Simulation summary

According to DFT-PBE, NbLiO₂S (Cc) (remark: doubtful) has a harmonic mean of the directional hole effective masses of 0.762 m₀. At the DFT-r2SCAN level, Ti₂HfSn₃O₉ (P4mm) shows a harmonic mean of the directional hole effective masses of 0.573 m₀.